We ran RPBE against the same structure relaxed again on Heusler CuAuZn2 (space group Fm-3m) (compare: structure) and found that its RPBE energy relative to the lower-energy structure reported for its trial is 11 meV atom⁻¹.
We ran RPBE against the same structure relaxed again on rock-salt ScS (compare: structure) and found that its RPBE energy relative to the lower-energy structure reported for its trial is 19 meV atom⁻¹.
When L12 NdPt3 (compare: structure) is calculated with RPBE against the same structure relaxed again, the RPBE energy relative to the lower-energy structure reported for its trial is 73 meV atom⁻¹.